Computed values

AgCu₄In₃Pd₂Sn₂ (space group No. 8) | r2SCAN (remark: doubtful: a label or description may not fit the structure that was computed) | mixing energy relative to Cu₄Ag₃In₃Sn₂ and Cu₄Pd₃In₃Sn₂ in the R3m structure: -6.656 meV/atom
AgCu₈In₆Pd₅Sn₄ (space group No. 6) | PBEsol (remark: doubtful: the cell and its end members may not have kept one structure) | mixing energy relative to Cu₄Ag₃In₃Sn₂ and Cu₄Pd₃In₃Sn₂ in the R3m structure: -2.881 meV/atom